First-principles data

| crystal | space group | case | functional | result |
|---|---|---|---|---|
| Al3NPSb | Cm | +1.5% uniaxial strain along [100], other dimensions held | DFT (r2SCAN) | mean nearest-neighbor separation 2.128 Å; min. P–1NN distance 2.359 Å; longest P–neighbour distance in the first coordination sphere 2.433 Å |
| TaVO5 | P21/m | on the lattice of TaNbO5 | DFT (PBE) | mean nearest-neighbor separation 1.831 Å |
| Ta<sub>4</sub>MoC<sub>5</sub> | R-3m, #166 | +1.5% biaxial strain in the (10-10) plane, other dimensions held | DFT (PBEsol) | mean nearest-neighbor separation 2.216 Å; min. Ta–1NN distance 2.213 Å; longest Ta–neighbour distance in the first coordination sphere 2.250 Å |
| VNbO4 | Cmmm | +3% uniaxial strain along [010], other dimensions held | DFT (PBE) | mean nearest-neighbor separation 2.003 Å; min. V–1NN distance 1.987 Å; longest V–neighbour distance in the first coordination sphere 2.108 Å |
| lithium thiogallate | Pmmm, #47 | on the lattice of LiAlS2 | DFT (PBEsol) | mean nearest-neighbor separation 2.377 Å; mean Ga-site bond distance (CN = 4) 2.319 Å |
| GaB<sub>3</sub>N<sub>3</sub>P | P3m1, #156 | on the lattice of AlB3N3P | PBE+D3(BJ) | mean nearest-neighbor separation 1.697 Å; mean Ga-site bond distance (CN = 3) 1.742 Å |
| ZrTiCrN3 | P3m1 | on the lattice of ZrTiMoN3 | DFT (PBEsol) | mean nearest-neighbor separation 2.145 Å; mean Cr-site bond distance (CN = 6) 2.105 Å |
| Nb<sub>2</sub>W<sub>2</sub>Mo | C2/m, #12 | -3% biaxial strain in the (001) plane, other dimensions held | DFT-LDA | mean nearest-neighbor separation 2.630 Å; min. Mo–1NN distance 2.643 Å; longest Mo–neighbour distance in the first coordination sphere 2.751 Å |
| Ca<sub>3</sub>CdF<sub>8</sub> | Cmmm, #65 | on the lattice of Ca3MgF8 | DFT (PBE) | mean nearest-neighbor separation 2.326 Å; mean Cd-site bond distance (CN = 8) 2.335 Å |
| platinum silicide | Pmmn, #59 | on the lattice of NiSi | DFT (PBEsol) | mean nearest-neighbor separation 2.269 Å; mean Pt-site bond distance (CN = 10) 2.493 Å |
| Pb<sub>2</sub>AsTaO<sub>6</sub> | Amm2, #38 | +2% uniaxial strain along [001], other dimensions held | DFT (PBEsol) | mean nearest-neighbor separation 1.956 Å; min. As–1NN distance 1.792 Å; longest As–neighbour distance in the first coordination sphere 1.792 Å |
| Pt4Ge3Si3 | P-6m2 | on the lattice of Pt4Sn3Si3 | DFT (PBE) | mean nearest-neighbor separation 2.617 Å; average distance from the Ge site to its first coordination shell 2.694 Å |
| stannous chloride | - | 2D form, on the lattice of PbCl2 | DFT (PBEsol) | mean nearest-neighbor separation 2.856 Å; thickness excluding van der Waals radii 2.870 Å; mean Sn-site bond distance (CN = 6) 2.856 Å |
| TaVWN<sub>3</sub> | Amm2, #38 | +2.4% uniaxial strain along [001], other dimensions held | DFT (r2SCAN) | mean nearest-neighbor separation 2.172 Å; min. Ta–1NN distance 2.181 Å; longest Ta–neighbour distance in the first coordination sphere 2.202 Å |
| NbWO<sub>5</sub> | Amm2, #38 | on the lattice of IrWO5 | DFT (PBEsol) | mean nearest-neighbor separation 1.899 Å; mean Nb-site bond distance (CN = 6) 1.983 Å |
| ZnSn3O4 | - | sheet, on the lattice of CdSn3O4 | DFT (PBE) | mean nearest-neighbor separation 2.120 Å; thickness excluding van der Waals radii 2.322 Å; mean Zn-site bond distance (CN = 4) 2.058 Å |
| SrZrO<sub>2</sub>Br<sub>2</sub> | P4mm, #99 | on the lattice of CdZrO2Br2 | PBE+D3(BJ) | mean nearest-neighbor separation 2.460 Å; mean Sr-site bond distance (CN = 4) 2.460 Å |
| Zr2SeTe3 | P3m1 | on the lattice of Mo2SeTe3 | rev-vdW-DF2 | mean nearest-neighbor separation 2.799 Å; mean Zr-site bond distance (CN = 6) 2.823 Å |
| Ga3AlBi4 | R3m | on the lattice of Ga3AlSb4 | DFT (PBEsol) | mean nearest-neighbor separation 2.650 Å; mean Bi-site bond distance (CN = 4) 2.651 Å |
| BePO<sub>3</sub> | - | 2D form | DFT (PBEsol) | mean nearest-neighbor separation 1.636 Å; thickness excluding van der Waals radii 2.381 Å; lattice parameter a 4.586 Å; average distance from the O site to its first coordination shell 1.563 Å |
| MnFe<sub>2</sub>Co<sub>2</sub> | Fmmm, #69 | -3% biaxial strain in the (001) plane, other dimensions held | DFT (PBE) | mean nearest-neighbor separation 2.367 Å; min. Mn–1NN distance 2.367 Å; longest Mn–neighbour distance in the first coordination sphere 2.421 Å |
| In2GaAlN4 | P3m1 | +1.6% biaxial strain in the (0001) plane, other dimensions held | DFT (PBEsol) | mean nearest-neighbor separation 1.999 Å; min. Ga–1NN distance 1.937 Å; longest Ga–neighbour distance in the first coordination sphere 2.043 Å |
| Ir<sub>3</sub>NiSi<sub>4</sub> | R3, #146 | on the lattice of Co3NiSi4 | DFT (PBEsol) | mean nearest-neighbor separation 2.294 Å; mean Ir-site bond distance (CN = 13) 2.533 Å |
| TaWS<sub>4</sub> | - | 2D form | DFT (PBE) | mean nearest-neighbor separation 2.437 Å; thickness excluding van der Waals radii 3.138 Å; lattice parameter a 3.272 Å; unit-cell edge length b 5.685 Å; mean S-site bond distance (CN = 3) 2.450 Å |
| ordered Ga<sub>0.25</sub>Al<sub>0.75</sub>Se | I-42m, #121 | on the lattice of GaAl3Te4 | DFT (PBEsol) | mean nearest-neighbor separation 2.659 Å; mean Se-site bond distance (CN = 2) 2.461 Å |
| NiCoSi<sub>2</sub> | P4/mmm, #123 | on the lattice of RuCoSi2 | DFT (PBE) | mean nearest-neighbor separation 2.472 Å; mean Ni-site bond distance (CN = 14) 2.655 Å |
| IrWO<sub>5</sub> | Amm2, #38 | +1.6% biaxial strain in the (001) plane, other dimensions held | DFT (r2SCAN) | mean nearest-neighbor separation 1.914 Å; min. O–1NN distance 1.789 Å; longest O–neighbour distance in the first coordination sphere 2.087 Å |
| BaH<sub>2</sub>GeO<sub>4</sub> | I-42d, #122 | on the lattice of SrH2GeO4 | DFT (r2SCAN) | mean nearest-neighbor separation 1.436 Å; mean Ba-site bond distance (CN = 8) 2.666 Å |
| SrNi<sub>2</sub>Ag<sub>3</sub> | P6/mmm, #191 | +1% biaxial strain in the (0001) plane, other dimensions held | DFT (PBEsol) | mean nearest-neighbor separation 2.718 Å; min. Sr–1NN distance 3.179 Å; longest Sr–neighbour distance in the first coordination sphere 3.457 Å |
| Ni<sub>6</sub>AuCu<sub>2</sub>Sn<sub>3</sub> | P-3m1, #164 | +2% biaxial strain in the (0001) plane, other dimensions held | DFT (PBEsol) | mean nearest-neighbor separation 2.551 Å; min. Sn–1NN distance 2.535 Å; longest Sn–neighbour distance in the first coordination sphere 3.058 Å |
| Sc<sub>3</sub>AsS<sub>3</sub> | R3m, #160 | on the lattice of Tl3AsS3 | DFT (r2SCAN) | mean nearest-neighbor separation 2.363 Å; mean Sc-site bond distance (CN = 3) 2.362 Å |
| TiZr2N3 | P-3m1 | on the lattice of HfZr2N3 | DFT (PBE) | mean nearest-neighbor separation 2.274 Å; mean Ti-site bond distance (CN = 6) 2.234 Å |